Calculated properties

Crystal, Symmetry, Theory, Result
Sr2ZnF6, P21/c, r2SCAN shifted to the HSE06 gap, n∞ 1.46; ion-clamped dielectric constant 2.14; real part of the complex refractive index at 589 nm 1.47; optical anisotropy Δn in the long-wavelength limit 0.017; birefringence at 589 nm 0.018; Abbe number (νd) 100
Rb2AgZnF6, I4/mmm, r2SCAN shifted to the HSE06 gap, n∞ 1.78; ion-clamped dielectric constant 3.15; real part of the complex refractive index at 589 nm 2.09; optical anisotropy Δn in the long-wavelength limit 0.249; birefringence at 589 nm 0.459; direct-transition absorption onset at α = 1 × 10⁴ cm⁻¹ 2.33 eV
Sc3O3(AsO4), R3m, r2SCAN shifted to the HSE06 gap, n∞ 1.81; ion-clamped dielectric constant 3.28; real part of the complex refractive index at 589 nm 1.84; optical anisotropy Δn in the long-wavelength limit 0.007; birefringence at 589 nm 0.007; Abbe number (νd) 45
CoCrS3, P21/m, r2SCAN shifted to the HSE06 gap, n∞ 3.64; ion-clamped dielectric constant 13.2; real part of the complex refractive index at 589 nm 4.61; optical anisotropy Δn in the long-wavelength limit 0.245; birefringence at 589 nm 0.977; direct-transition absorption onset at α = 1 × 10⁴ cm⁻¹ 1.37 eV
NaHf2VF11, C2/m, r2SCAN+U shifted to the HSE06 gap, n∞ 1.49; ion-clamped dielectric constant 2.23; real part of the complex refractive index at 589 nm 1.50; optical anisotropy Δn in the long-wavelength limit 0.041; birefringence at 589 nm 0.049; Abbe number (νd) 49
BaCdGeSe4, Ama2, r2SCAN+rVV10 shifted to the HSE06 gap, n∞ 2.40; ion-clamped dielectric constant 5.78; real part of the complex refractive index at 589 nm 2.56; optical anisotropy Δn in the long-wavelength limit 0.155; birefringence at 589 nm 0.191; direct-transition absorption onset at α = 1 × 10⁴ cm⁻¹ 3.10 eV
AcOsH5, Cmcm, r2SCAN shifted to the HSE06 gap, n∞ 2.53; ion-clamped dielectric constant 6.38; real part of the complex refractive index at 589 nm 2.73; optical anisotropy Δn in the long-wavelength limit 0.244; birefringence at 589 nm 0.504; direct-transition absorption onset at α = 1 × 10⁴ cm⁻¹ 2.64 eV
C13H12ClNO3S, P-1, r2SCAN+rVV10 shifted to the HSE06 gap, n∞ 1.76; ion-clamped dielectric constant 3.11; real part of the complex refractive index at 589 nm 1.81; optical anisotropy Δn in the long-wavelength limit 0.226; birefringence at 589 nm 0.245; Abbe number (νd) 23